Crystal  Symmetry  System  Method  Remark  Result
amorphous-phase InGaZnO₄  -  O atom (bonded to 2 In and 1 Ga; 2.64 Å from the defect) at interstitial H (charge -1; as H on metal; nearest metals Ga at 1.8 Å, In at 1.9 Å, Ga at 2.7 Å, Zn at 3.0 Å and In at 3.1 Å)  r2SCAN  not checked against measurements; a learned potential made the glass; usually not the lowest form at this charge; without the cell's charged background, about 0.2 eV higher per unit of positive charge; with the core hole its sign may differ  O 1s XPS binding energy shift (initial-state approximation) referenced to the mean of all O sites in the defect-free film -0.43 eV; initial-state O 1s core-level binding energy shift relative to the same atom in the defect-free structure -0.13 eV
reaction Al(acac)(CH3)2* → Al(acac)(CH3)* + CH3* on Rh(111)  -  acac: acetylacetonate  harmonic transition-state theory on rev-vdW-DF2  this method missed its lab check on barriers  lg(k_rev/s⁻¹) at 300 °C, site-normalised, unit coverages 8.6; log10 of the reaction probability per incident gas molecule at 300 °C 0.0
a-Si₃N₄ surface bearing 4.3 NH₂ groups and 4.3 NH groups per nm²  -  tricarbonyl(trimethylenemethane)ruthenium adsorbed on a full inhibitor layer of butyltrihydroxysilane (bound by Si(nBu)(OH)3 + NH2* → SiC4H11O3* + NH3; 3.4 per nm²), 1.16 nm² supercell, gas pressure 10 Pa  transition-state theory on r²SCAN+rVV10  not checked against measurements; one patch of a glass that a learned potential made; the slab has a lower form; with estimated vibrations  lg θ_eq for molecular adsorption at 250 °C, with no reactions considered -9.2
Si-H scission by F⁻ (aq., SiH(SiH₃)₂-H cluster for Si)  -  3 additional explicit water molecules, 1 M etchant, associative mechanism  ωB97M-V/SMD//B3LYP-D4  this method missed its lab check  G_rel of the reactant complex (RC) at 25 °C, with the infinitely separated reactants set to zero 34.9 kJ mol⁻¹; Gibbs free energy of the first transition state (Si-F bond formation) relative to the separated reactants at 25 °C 66.4 kJ mol⁻¹; Gibbs free energy of the intermediate (adduct) relative to the separated reactants at 25 °C 53.7 kJ mol⁻¹; ΔG(separated reactants → TS2) for Si–H bond cleavage with transfer of H at 25 °C 117.4 kJ mol⁻¹; Gibbs energy ΔG of the post-reactive complex relative to the reactants at infinite separation (25 °C) -8.8 kJ mol⁻¹
Co(PF₃) on Co(0001)  -  -  r²SCAN+rVV10//rev-vdW-DF2  the same calculation in rev-vdW-DF2 missed its lab check; a bond is so stretched that an adsorbate may be little more than its pieces; a ligand is bound by another atom than usual; some starts fell apart, so it may be short-lived  formation energy (reference phases: Co(s), HF(g), PH₃(g), H₂(g)) -2.12 eV
zinc-blende Ge₀.₅Si₀.₅  F4̄3m, cubic  Pt atom occupying a Si lattice site (Pt_Si), ordered structure, neutral charge state, defect concentration 1×10²⁰ cm⁻³  PBEsol (partly with r²SCAN force constants) + T-matrix and Boltzmann transport  the same calculation in r2SCAN missed its lab check; may not be converged in the phonon mesh; rough, as its electronic state depends on the k-points; the real, disordered material conducts heat much less well; rough, as an atom is too loosely held to be harmonic; the force constants are rough  lattice thermal conductivity κ_L at 300 K in the mass-only approximation for defect scattering 39.7 W m⁻¹ K⁻¹; κ_L (300 K, defect IFC perturbation only) 23.6 W m⁻¹ K⁻¹
SiO₂(101) (α-cristobalite, single SiOH: 4.9 nm⁻²)  -  surface O atom (bonded to Si; accepting an H bond from N, accepting 2 H bonds from O; 0.3 Å below the adsorbate-free surface's top heavy atom) beside reacted N,N'-dimethylacetamidine (turned into C4H11N2 (with H from the slab, with no bond to the surface)), at a coverage of 0.61/nm²  r²SCAN on r²SCAN+rVV10 geometries  other products may be lower  ground-state partial charge on O from Bader analysis -1.54 e; Bader charge on core-ionised O, counting the hole's positive charge -0.86 e
CCHC adsorbed on Ru(0001) already carrying 3.9 O adatoms per square nanometre  -  periodic surface cell of 1.02 square nanometres  r²SCAN+rVV10//rev-vdW-DF2  the same calculation in rev-vdW-DF2 missed its lab check on clean surfaces  formation energy w.r.t. CH₄(g) + H₂(g) 4.27 eV; ΔE_ads relative to the clean surface (positive = weaker adsorption) 0.67 eV
gaseous Os(OH)3  -  name: trihydroxoosmium  ωB97M-V//ωB97X-D3(BJ)  -  contribution of osmium 5d atomic orbitals to the molecular orbital that loses an electron on vertical ionization 87 %; contribution of oxygen 2p atomic orbitals to the molecular orbital that loses an electron on vertical ionization 8 %; r.m.s. radius of the orbital that loses an electron on vertical ionisation 1.2 Å
gas-phase electron-impact dissociative ionization e + MoOClI → MoClI⁺ + O + 2e  -  -  ωB97M-V//ωB97X-D3(BJ)  not checked against measurements  thermodynamic threshold energy at 0 K 14.97 eV
gas-phase reaction Ge(OAc)2 → Ge(OAc) + OAc  -  -  ωB97M-V//PBE0-D3(BJ)  not checked against measurements  bond dissociation enthalpy (BDE) at 298 K 412.4 kJ mol⁻¹; Gibbs free energy of reaction at 298 K and 1 bar 356 kJ mol⁻¹; Gibbs free energy of reaction at 500 K and 1 bar 317 kJ mol⁻¹; Gibbs free energy of reaction at 700 K and 1 bar 278 kJ mol⁻¹
solid Al(NH3)Cl3  -  molecular crystal, space group Pbca, 8 formula units per primitive cell  r²SCAN+rVV10//rev-vdW-DF2  the same calculation in rev-vdW-DF2 missed its lab check on differences between like compounds  static energy of sublimation ΔE_sub, phonons and molecular vibrations excluded 113.7 kJ mol⁻¹; heat of sublimation at 298 K 109.2 kJ mol⁻¹
a-InGaZnO (In:Ga:Zn = 1:2:1)  -  O atom (of a hydroxyl; neighbours Zn at 1.94 Å (which has 4 O), Ga at 1.96 Å (5 O), Zn at 2.23 Å (5 O); H at 0.978 Å; 0.98 Å from the defect) at interstitial H (charge +1; as a hydroxyl; nearest metals Ga at 2.3 Å, Zn at 2.4 Å, Ga at 2.5 Å, Zn at 2.7 Å and Ga at 2.9 Å), 1 eV line broadening, absolute energy scale set by the measured peak of ZnO  r²SCAN with half a core hole  not checked against measurements; a learned potential made the glass  O K-edge absorption cross section at the 1st of 2 peaks 1.32 Mb; peak absorption cross section at the oxygen K edge (2nd peak out of 2) 0.72 Mb
monoclinic ZrO₂  P2₁/c, monoclinic  Pb atom occupying a Zr lattice site (Pb_Zr), most stable configuration of each charge state  HSE06  not checked against measurements  formation energy change ΔE_form of the defect in charge state 0 for a -1.5% hydrostatic change in cell volume 70 meV; formation energy change ΔE_form of the defect in charge state 0 for a +1.5% hydrostatic change in cell volume -78 meV; formation energy at -2% (001) biaxial strain relative to the unstrained crystal, q = 0 73 meV; formation energy at +2% (001) biaxial strain relative to the unstrained crystal, q = 0 -103 meV; ΔE^f (q = 0, σ ∥ [100], ε = -1%) 13 meV; ΔE^f (q = 0, σ ∥ [100], ε = +1%) -17 meV
a-InGaZnO (In:Ga:Zn = 1:3:2)  -  O atom (neighbours Ga at 1.86 Å (which has 4 O), Ga at 1.88 Å (4 O), Zn at 1.95 Å (4 O); 2.39 Å from the defect) at an O vacancy (charge 0; the missing O was bonded to 2 In, 1 Ga and 1 Zn; nearest metals In at 1.8 Å, In at 1.9 Å, Ga at 2.2 Å, Zn at 2.5 Å and Ga at 3.6 Å)  r2SCAN  not checked against measurements; a learned potential made the glass; with the core hole its sign may differ  O 1s XPS binding energy shift (initial-state approximation) referenced to the mean of all O sites in the defect-free film 0.28 eV; initial-state O 1s core-level binding energy shift relative to the same atom in the defect-free structure 0.55 eV
a-InGaZnO (In:Ga:Zn = 1:3:6)  -  Ga atom (neighbours O at 1.83, 1.87, 1.91 and 1.97 Å; nearest metal Zn at 3.14 Å; 4.42 Å from the defect) at an O vacancy (charge +1; the missing O was bonded to 2 Ga and 1 Zn; nearest metals Ga at 1.7 Å, Ga at 1.7 Å, Zn at 2.0 Å, Zn at 3.1 Å and Zn at 3.5 Å)  HSE06 on r²SCAN geometries  a learned potential made the glass; this form is never the stable one in HSE06  integrated s spin density within the atom's PAW sphere 0.008 electrons; p component of the local spin magnetization in the PAW sphere 0.007 electrons; n_d↑ − n_d↓ in the atom's PAW sphere 0.001 electrons
hafnon (HfSiO₄)  -  Hf-site vacancy (V_Hf), charge -1, spin 1/2, about C1 symmetry, nucleus: Hf with 8 O at 1.97 to 2.36 Å, 2.36 Å from the atom with the most spin  HSE06  this charge is never the stable one; the isotropic part lacks core polarization  ¹⁷⁷Hf principal hyperfine coupling constant (smallest in magnitude) -11.5 MHz; intermediate-magnitude principal value of the ¹⁷⁷Hf hyperfine tensor -11.8 MHz; hafnium-177 hyperfine interaction tensor eigenvalue farthest from zero -13.1 MHz
the aqueous oxidation of the Ge-H bond of GeH(GeH3)F-H (a cluster model of germanium) by peracetic acid  -  3 further explicit waters, etchant at 1 mol/L, multistep oxidation  ωB97M-V/C-PCM//B3LYP-D4  this method missed its lab check; B3LYP-D4 and ωB97M-V disagree, so the saddle may be misplaced; probably too high, as this functional overestimates saddles with a long O-O bond; ωB97M-V's barriers for Ge and SiGe are far above those from measured etch rates  largest free energy barrier at 25 °C measured from the reactants or any preceding minimum 135.5 kJ mol⁻¹; log₁₀(k_TST/s⁻¹) per bond (25 °C, [etchant] = 1 M) -11.0
the reaction SiH3F* → SiH2F* + H* on Si-terminated CoSi2(111)  -  -  optB88-vdW//rev-vdW-DF2  not checked against measurements  energy of reaction with all species adsorbed separately -0.84 eV
hydroxylated m-HfO₂(1̄11) with terminal and bridging OH coverages of 2.3 and 2.3 nm⁻²  -  C atom (in C2H7N, which has no bond to the surface; bonded to 3 H and N; one of 2 alike) of reacted Hf(NMe2)4 (split into C6H18HfN3 (on Hf and O) and C2H7N (with H from the slab, with no bond to the surface)), at a coverage of 0.76/nm²  PBEsol ΔSCF on r²SCAN+rVV10 geometries  not checked against measurements; other products may be lower  C 1s BE shift from C attached to 3 H and one N in TDMAHf vapor -0.12 eV
gas-phase dissociation SiF3(NHMe) → SiF3 + NHMe  -  -  B2GP-PLYP-D3(BJ)//ωB97X-D3(BJ)  not checked against measurements  energy required to break the bond at T = 0 K 4.76 eV
step in which adsorbed CHC(C)O and adsorbed O react to give adsorbed CC(C)O and adsorbed OH on Mo(111)  -  -  rev-vdW-DF2  not checked against measurements  energy of reaction with all species adsorbed separately 1.00 eV
an extra Bi atom in amorphous Ta2N  -  relaxed from the largest voids, mean over sites  r2SCAN  this method missed its lab check; a learned potential made the glass; the glass settled further at some sites; single hops understate the barrier to diffusion  migration barrier of the lowest-energy single hop, relative to its starting site 2.70 eV; formation energy of the saddle-point configuration of the lowest-barrier hop, with μ_Bi = E(bulk Bi) 3.79 eV
TiHCl* → TiCl* + H* on N/Ti-terminated TiN(100)  -  -  optB88-vdW//rev-vdW-DF2  this method puts whole depositions too far uphill  energy of reaction with all species adsorbed separately 1.33 eV